Computed values

| Formula | Case | Theory | Remark | Result |
|---|---|---|---|---|
| a free-standing (101) film of 8 cation layers cut from polar orthorhombic (Pca21) Hf0.5Zr0.5O2 | polar axis c, Hf and Zr in alternate planes, with 1 × (Cl⁻ added on the positive face and H⁺ added on the negative face) per 37 Å² cell | r2SCAN+rVV10 | not checked against measurements | mean bond length of Cl bound to 1 cation (at the polarization's positive face) 2.41 Å; mean Bader charge of Cl bound to 1 cation (at the polarization's positive face) -0.70 e; average bond length of 3-fold coordinated O at the positive polar surface 2.16 Å; mean Bader charge of 3-coordinate oxygen at the positively polarised face -1.30 e |
| GaCl3 on Si0.5Ge0.5(100)-(2×1):H, one H on every dimer atom | coverage 0.82 per nm², intact | r2SCAN+rVV10 | one random arrangement of the alloy; at best metastable, as a reacted form is lower in r2SCAN+rVV10 | E_def(surface) 0.14 eV; molecular deformation energy on adsorption 0.25 eV; interaction energy (E_int) of the distorted fragments, adsorbate and surface -1.16 eV; Ec^nl contribution to E_ads -0.33 eV; adsorption ΔZPE 0.02 eV; ω_max of the adsorbate (harmonic) 434 cm-1 |
| β-Si3N4(0001) slab carrying 6.0 OH and 6.0 NH surface groups per nm² | reaction Ru(PhEt)(Et-chd) → RuC8H12(H)* + C8H10* (addition of the surface's N-H to its Et-chd ligand and its Ru, with what it took from the surface in brackets, in which further bonds part too; Ru(PhEt)(Et-chd) = (1-ethyl-1,4-cyclohexadiene)(ethylbenzene)ruthenium), 1.50 nm² cell | HSE06-D3(BJ)//r2SCAN+rVV10 | r2SCAN+rVV10 missed its lab check on barriers; a higher saddle may lie on the way; a lower path may exist; a spin crossing wasn't calculated; the slab has a lower form | activation barrier from the adsorbed state 2.54 eV; ΔE‡ relative to the separated reactants 1.58 eV |
| [Cu(CN)(H2O)3] in aqueous solution | roughly tetrahedral, singlet, ligand bound by 1 C; ligand, in any protonation state: cyanide | ωB97M-V/SMD//B3LYP-D4 with 12 explicit outer waters | - | total intrinsic atomic orbital (IAO) charge on the outer waters 0.09 e |
| Ru(0001) with one hcp-bound O atom per four top-layer Ru atoms (2×2 periodicity) | C atom (in C2H5; bonded to 3 H and C) of reacted RuCpEt(CO)2 (split into C7H5O2Ru (on Ru) and C2H5 (on Ru)), coverage 0.99 per nm² | RPBE ΔSCF on r2SCAN+rVV10 geometries | its lab check passed, but had no case like this; other products may be lower | binding energy Eb of the carbon 1s level with respect to the Fermi energy after calibration to one experimental line 284.23 eV |
| H interstitial in amorphous In-Ga-Zn-O (In:Ga:Zn = 2:1:1) | 171-atom sample no. 6, Fermi level at the conduction band minimum, against ½H2 | HSE06 (relaxed in HSE06) | a learned potential made the glass; not checked against measurements | E_f at the most stable site (q = +1) -1.11 eV; lowest formation energy over sites at charge -1, considering only hydride configurations at -1 1.05 eV; formation energy of a hydroxyl with two nearby trapped electrons at the most stable site in charge state -1 0.80 eV |
| the gas-phase dissociative electron attachment e⁻ + TiCpBr → TiBr⁻ + Cp | - | B2GP-PLYP-D3(BJ)//ωB97X-D3(BJ) | not checked against measurements | minimum energy thermochemically required for the reaction at 0 K 3.54 eV |
| bare (110)-oriented tungsten surface | surface W atom (bonded to 10 W, and to Si and Cl of the adsorbate; 0.1 Å above the adsorbate-free surface's top heavy atom; one of 2 alike) beside reacted SiCl4 (split into ClSi (on W) and 3 × Cl (on W)), coverage 0.88 per nm² | r2SCAN ΔSCF on r2SCAN+rVV10 geometries | its lab check passed, but had no case like this; other products may be lower | binding energy Eb of the tungsten 4f7/2 level with respect to the Fermi energy after calibration to one experimental line 31.24 eV; W 4f7/2 binding energy shift relative to the substrate peak -0.15 eV; W 4f7/2 initial-state shift vs. the substrate line -0.05 eV; relaxation contribution to the W 4f7/2 chemical shift with respect to the substrate peak -0.10 eV |
| H loss from BH2N(C(CH3)(NCH3))(CH3)* to give BHN(C(CH3)(NCH3))(CH3)* + H* on the Rh(111) facet | - | rev-vdW-DF2 | - | breaking B-H bond distance at the TS 1.72 Å; magnitude of the imaginary vibrational wavenumber at the saddle point, slab kept rigid 245 cm-1; Bader charge on the adsorbate in the transition state (net) 0.14 e; change in forward activation energy on including zero-point energy -0.07 eV |
| amorphous gallium zinc oxide with an atomic Ga:Zn ratio of 1:2 | Zn atom (bonded to 4 O; to 5 O without the defect; 3.80 Å from the defect) at an O vacancy (charge +2; the missing O was bonded to 2 Ga and 2 Zn; nearest metals Zn at 1.6 Å, Zn at 2.1 Å, Ga at 2.4 Å, Ga at 2.9 Å and Zn at 3.1 Å) | DFT-r2SCAN | not checked against measurements; a learned potential made the glass; includes a lasting rearrangement of the glass; without the cell's charged background, about 0.2 eV higher per unit of positive charge; with the core hole its sign may differ | initial-state contribution to the Zn 1s binding energy shift from the average over Zn atoms in the defect-free film 0.30 eV; initial-state chemical shift of the Zn 1s XPS binding energy from the same atom's defect-free value 0.30 eV |
| V_O–2F complex near the interface of a-Al2O3 on a-InGaZn4O7 | 5.2 Å into the amorphous Al2O3 from interface 1 | HISS | one site in one model; shallow levels aren't counted; includes a wider rearrangement of the stack | stable charge state q for any EF in the a-InGaZn4O7 gap 0.00 e |
| a shorted capacitor of wurtzite Al0.67Sc0.33N (0001) on Pt(111) and under Ti-ended TiN(111) | 8 cation planes thick, ordered alloy with zigzag chains of the rarer cation, fcc Pt and rock-salt TiN strained to fit the film, abrupt single-domain model, polarized away from the top interface | spin-polarized r2SCAN+rVV10 on geometries relaxed without spin | the same calculation in HSE06 missed its lab check; the top electrode is strained by up to 5.6% | electron injection barrier at the electrode from which the polarization points away 0.70 eV; electron injection barrier at the electrode to which the polarization points 2.25 eV; hole Schottky barrier height with polarization pointing away from the interface 2.72 eV; hole barrier height for polarization directed toward the interface 1.17 eV |
| amorphous Ga-Zn oxide (Ga:Zn = 1:1) | O atom (of a hydroxyl; neighbours Ga at 1.97 Å (which has 5 O), Zn at 2.04 Å (5 O); H at 0.974 Å; 0.97 Å from the defect) at interstitial H (charge -1; as a hydroxyl; nearest metals Ga at 2.4 Å, Zn at 2.4 Å, Ga at 2.7 Å, Ga at 2.8 Å and Ga at 2.8 Å) | DFT-r2SCAN | not checked against measurements; a learned potential made the glass; metals trap two of the electrons, and in HSE06 such forms are almost never as stable as charge +1; includes a lasting rearrangement of the glass; without the cell's charged background, about 0.2 eV higher per unit of positive charge; with the core hole its sign may differ | initial-state contribution to the O 1s binding energy shift from the average over O atoms in the defect-free film 0.11 eV; initial-state chemical shift of the O 1s XPS binding energy from the same atom's defect-free value 0.36 eV |
| amorphous In-Ga-Zn oxide (In:Ga:Zn = 1:3:2) | Zn atom (bonded to 4 O at 1.92 to 2.03 Å), defect-free, quenched sample 5 | LAK on r2SCAN geometries | such values missed their lab check; a learned potential made the glass | nuclear quadrupole coupling constant C_Q of ⁶⁷Zn 15.5 MHz |
| Hf0.5Zr0.5O2:La (Pca2₁, 12.5% cation-site substitution, 3.12% of O sites vacant for charge balance) | (111) film at +2% biaxial strain, one quasi-random Hf14Zr14La4O62 cell | r2SCAN+rVV10 | not checked against measurements; the polar phase is strongly distorted | tr(ε∞)/3 4.79 |
| amorphous phase of In-Ga-Zn-O with 1:2:1 cation stoichiometry | O atom (neighbours Ga at 1.83 Å (which has 4 O), Ga at 1.89 Å (4 O), Zn at 1.92 Å (4 O); 2.41 Å from the defect) at an O vacancy (charge 0; the missing O was bonded to 3 Ga; nearest metals Ga at 1.5 Å, Ga at 1.7 Å, Ga at 2.6 Å, Ga at 3.4 Å and Zn at 3.4 Å) | LAK on r2SCAN geometries | such values missed their lab check; a learned potential made the glass | ¹⁷O quadrupole coupling constant (C_Q) 4.63 MHz; EFG tensor asymmetry 0.54 |
| aqueous half-reaction [MoOCl(OH)3(H2O)]⁻ + e⁻ ⇌ [MoCl(OH)5]²⁻ | - | ωB97M-V/SMD//B3LYP-D4 with no outer waters and a literature proton hydration energy | this method missed its lab check; the method's mean absolute error on like measurements is 0.49 V | standard electrode potential relative to the standard hydrogen electrode (SHE) -0.95 V |
| amorphous phase of In-Ga-Zn-O with 1:4:1 cation stoichiometry | Zn atom (bonded to 5 O; 2.82 Å from the defect) at interstitial H (charge +1; as a hydroxyl; nearest metals Ga at 2.3 Å, Zn at 2.5 Å, Ga at 2.5 Å, Ga at 2.5 Å and Zn at 2.8 Å) | DFT-r2SCAN | not checked against measurements; a learned potential made the glass; without the cell's charged background, about 0.2 eV higher per unit of positive charge; with the core hole its sign may differ | initial-state contribution to the Zn 1s binding energy shift from the average over Zn atoms in the defect-free film 0.52 eV; initial-state chemical shift of the Zn 1s XPS binding energy from the same atom's defect-free value 0.13 eV |
| fragmentation of an isolated TaF5(NH3) molecule into TaF5⁻ and NH3 upon electron attachment | - | ωB97M-V//ωB97X-D3(BJ) | not checked against measurements | minimum energy thermochemically required for the reaction at 0 K 0.13 eV |
| amorphous InGaZnO4 quenched at 270 K/ps | O atom (bonded to 1 In and 2 Zn; to 1 In and 3 Zn without the defect; 3.53 Å from the defect) at interstitial H (charge +1; as a hydroxyl; nearest metals Zn at 2.6 Å, Ga at 2.7 Å, In at 2.7 Å, Zn at 2.7 Å and Zn at 2.8 Å) | LAK on r2SCAN geometries | such values missed their lab check; a learned potential made the glass | ¹⁷O quadrupole coupling constant (C_Q) 3.96 MHz |
| Ru on Ta's site in amorphous Ta2N | mean over sites | PBEsol on r2SCAN geometries | not checked against measurements; a learned potential made the glass; sites were chosen for an easy hop of the host's atom | jump barrier into an adjacent tantalum vacancy 0.39 eV |
| gas-phase reaction Y(OEt)3 → YH(OEt)2 + MeCHO | - | CCSD(T)//PBE0-D3(BJ) | not checked against measurements; the saddle lies below the separated products | enthalpy of activation, ΔH‡, at T = 298 K for one step 145.2 kJ mol⁻¹ |
| FE Hf0.5Zr0.5O2(001) (Pca2_1) between (001)-oriented molybdenum plates with no voltage across them | 8 cation planes thick, ordered alloy, bcc Mo strained to fit the film, abrupt single-domain model, polarization counted from cubic fluorite | PBEsol on r2SCAN+rVV10 geometries | the same calculation in r2SCAN+rVV10 missed its lab check; the electrode is strained by up to 5.6%; includes any change in the interface's bonding | ferroelectric modulation of the electron barrier height (polarisation away from minus towards the electrode) -0.25 eV |
| reaction Ni(iPr-dad)2* → Ni(iPr-dad)* + iPr-dad* on Ni-terminated δ-Ni2Si(100) (axes b < a < c) | iPr-dad: 1,4-diisopropyl-1,4-diazabutadiene | harmonic transition-state theory on RPBE//rev-vdW-DF2 | the reactant is unbound in this method, so this means little | log10(k1/s⁻¹), forward step, T = 200 °C -1.1; log10(k1/s⁻¹), forward step, T = 300 °C 1.3; log10(k1/s⁻¹), forward step, T = 400 °C 3.0 |
| a free-standing (011) film of 8 cation layers cut from polar orthorhombic (Pca21) ZrO2 | polar axis c, with 2 × (OH⁻ added on the positive face and H⁺ added on the negative face) per 38 Å² cell | r2SCAN+rVV10 | not checked against measurements | effective CN in cation plane 1, counted from the surface toward which the polarization points 5.4; effective CN in cation plane 2, counted from the surface toward which the polarization points 6.6; effective CN in cation plane 3, counted from the surface toward which the polarization points 6.6; effective CN in cation plane 4, counted from the surface toward which the polarization points 6.9; effective CN in cation plane 5, counted from the surface toward which the polarization points 6.9; effective CN in cation plane 6, counted from the surface toward which the polarization points 6.7 |
| decomposition TiI3* → TiI2* + I* over Al-terminated γ-TiAl(110) | - | harmonic transition-state theory on RPBE//rev-vdW-DF2 | may include the slab's own magnetism | log10(k1/s⁻¹), forward step, T = 200 °C 10.8; log10(k1/s⁻¹), forward step, T = 300 °C 11.0; log10(k1/s⁻¹), forward step, T = 400 °C 11.2; log10 of the site-normalized backward rate constant in s⁻¹ at unit coverages, 300 °C 11.2 |
| amorphous indium gallium oxide with an atomic In:Ga ratio of 1:2 | H atom (neighbours Ga at 1.59 Å (which has 3 O); nearest O at 2.56 and 2.68 Å) at an O vacancy holding one H (charge +1; as H on metal; the missing O was bonded to 1 In and 2 Ga; nearest metals Ga at 1.9 Å, Ga at 2.0 Å, In at 2.3 Å, In at 3.3 Å and Ga at 3.5 Å) | HSE06 on r2SCAN geometries | such values missed their lab check, which had only other elements; a learned potential made the glass | ²H NMR quadrupolar coupling parameter C_Q 0.067 MHz; EFG tensor asymmetry 0.11 |
| substitution of Si by As at the coincidence interface formed by the Si-terminated (111) surface of CoSi2 and the Ta-terminated (0001) surface of WC-type TaN | one solute atom per 0.86 nm², matched at 7:12 surface cells, rotated by 10.9°, TaN strained by -2.2% and -2.2% | RPBE | the same calculation in r2SCAN missed its lab check; an idealized interface, with no sites tried inside the TaN; the conductor would break within itself first | solute-induced change in the work of separation per solute atom in the Rice-Wang model, solute on the CoSi2 side after fracture (negative = embrittling) -1.02 eV |
| the aqueous reaction H3PO4 + Al(OH)2(SbH2)(H2O) → P(O)(OH)2(OAl(OH)2(H2O)) + SbH3 | undissociated molecules at 1 mol/L in pure water, no explicit solvent | LC-ωPBE-D3(BJ)/SMD//B3LYP-D4 | checked against only a few measurements | reaction free energy at 25 °C -118.7 kJ mol⁻¹ |
| gas-phase dissociative ionization e⁻ + Ni(MeCp)(OH) → Ni(MeCp)⁺ + OH + 2 e⁻ | - | r2SCAN-D4//ωB97X-D3(BJ) | not checked against measurements; a ground state's spin is unsure | minimum energy thermochemically required for the reaction at 0 K 10.78 eV |
| amorphous SiO2 with 4.1×10¹⁴ OH/cm² | CF3COOH adsorbed, 1.45 nm² cell, gas at 10 Pa | transition-state theory on rev-vdW-DF2//r2SCAN+rVV10 | not checked against measurements; one patch of a glass that a learned potential made; the slab has a lower form | log10(equilibrium coverage) of the molecularly adsorbed species at 250 °C, as a fraction of sites and with reactions neglected -5.5 |
| As substituting for Si at the coincidence interface of B20 CoSi(001) with Ta-terminated WC-type TaN(0001) | one solute atom per 1.54 nm², matched at 8:21 surface cells, rotated by 0°, TaN strained by -0.5% and -1.5% | RPBE | the same calculation in r2SCAN missed its lab check; an idealized interface, with no sites tried inside the TaN; the interface was relaxed in a higher electronic state; the host has moments that may be an artifact; the conductor would break within itself first | solute-induced change in the work of separation per solute atom in the Rice-Wang model, solute on the TaN side after fracture (negative = embrittling) -1.02 eV |